1. ZnGeN2 [No. 156]: GGA-PBEsol (remark: doubtful) minimum first-shell distance around N 1.781 angstrom
2. MgGeN2 [No. 156], at 4 GPa: GGA-PBEsol (remark: doubtful) minimum first-shell distance around N 1.751 angstrom
3. Sc2InAlN4 [No. 8]: GGA-PBE minimum first-shell distance around N 2.113 angstrom, maximum distance from N to its first-shell neighbors 2.364 angstrom
4. TlInN2 [Cm]: GGA-PBEsol minimum first-shell distance around N 2.147 angstrom, maximum distance from N to its first-shell neighbors 2.245 angstrom